First-principles data

Calculations on AlRh (space group Pm-3m, #221) (stretched along [110], otherwise unconstrained) with DFT (r2SCAN) (remark: past the first instability in r2SCAN) yield a length of the most stretched Rh–Al bond at 25% tensile strain of 3.007 Å, a length of the most stretched Rh–Al bond at 27.5% tensile strain of 3.054 Å and a length of the most stretched Rh–Al bond at 30% tensile strain of 3.103 Å.